1. L12 UIn3, spin-unpolarized: r2SCAN meta-GGA formation energy -0.01 eV/atom [lab value: UIn3 (AuCu3 type, Pm-3m): formation enthalpy -63.7 kJ/mol, or -0.165 eV/atom (298 K, dynamic differential calorimetry)]
2. K4Au5Bi (space group C2/m, No. 12): r2SCAN meta-GGA formation energy -0.36 eV/atom